First-principles data

compound, method, remark, reaction energy with each species adsorbed separately [eV]
CHC(CF3)(O)O* → CF3C(O)O* + CH* on Ir(100), RPBE//rev-vdW-DF2, not checked against measurements, -1.54